compound & symmetry & theory & volume per atom [Å³/atom] \\
\hline
Zr36RhGe17N18 & P-6m2, #187 & r2SCAN & 15.9 \\
Mn16TiSi15O48 & P1, #1 & r2SCAN+U & 11.5 \\
GdSn2 & Cmcm & r2SCAN & 26.8 \\
Sc8As4S3 & C2/m, #12 & PBEsol & 19.4 \\